Computed values

AlGa3AsSb3 (space group R3m) was studied in SevenNet-l3i5 (machine-learned potential), where its lowest optical-branch frequency at the BZ center (negative for an imaginary mode) equals 35.58 cm^-1. Hg8SeTe7 (space group Fmm2) was studied in Stillinger-Weber (force field), where its cell volume per atom equals 33.0 Å3/atom. Within DFT (r2SCAN), CoSr2B2O6 (space group C2/m) (+3% (001) biaxial strain) is found to have a total magnetic moment per atom of 0.27 Bohr magnetons per atom. Ir2ScHf (space group P42/mmc) (uniaxially strained by +3.6% along [100]) was studied in hybrid DFT (HSE06), where its cell volume per atom equals 17.1 Å3/atom. Fe7Ti2 (space group Fmmm) was studied in DFT (r2SCAN) (remark: doubtful), where its D(E) averaged from about 0.2 eV below to about 0.2 eV above EF equals 0.625 states/eV per atom, its spin polarisation of the electronic states near the Fermi level equals -33.09 % and its largest on-site spin moment equals 2.768 μB. Cd3SnSe4 (space group P2/c) was studied in DFT (r2SCAN), where its D(E) averaged from about 0.4 eV below to about 0.4 eV above EF equals 0.071 states/eV per atom and its energy difference ΔE with respect to the I4/mmm ordered configuration equals -12.05 meV per atom. Within DFT-PBEsol, Zr2Sc3N4 (space group R-3m) is found to have a cell volume per atom of 12.9 Å3/atom. Within PET-OMAD-S (machine-learned potential), WZr6 (space group R-3) is found to have a heat of formation of 0.08 eV per atom. Al6CuNiAg2 (space group Amm2) was studied in DFT-PBEsol (remark: doubtful), where its D(E) averaged from about 0.2 eV below to about 0.2 eV above EF equals 0.251 states/eV per atom. Pt9MnHf2 (space group P4/mmm) (FM spin arrangement) was studied in DFT (r2SCAN), where its total magnetic moment per atom equals 0.41 Bohr magnetons per atom. Within mBJ, Zn2Sn2GeO8 (space group C2/m) is found to have an average electron effective mass of 0.39 m_e. C8H5ClN4 (space group P-1) (at 3 GPa) was studied in DFT (LDA), where its average electron effective mass equals 1.43 m_e. Within PET-MAD-S 1.6 (machine-learned potential), Ga6AlAs6Sb (space group R3m) is found to have a heat of formation of -0.42 eV per atom. Within DFT (r2SCAN), Pt9Zr2Mg (space group P4/mmm) (-1% (110) biaxial strain) is found to have a cell volume per atom of 15.7 Å3/atom. Within TASK, Gd2TaNbO8 (space group P2) is found to have a largest on-site spin moment of 6.749 μB. Sn3GeSe4 (space group R3m) (-0.5% uniaxial strain along [0001]) was studied in PET-MAD-S 1.6 (machine-learned potential), where its cell volume per atom equals 28.3 Å3/atom.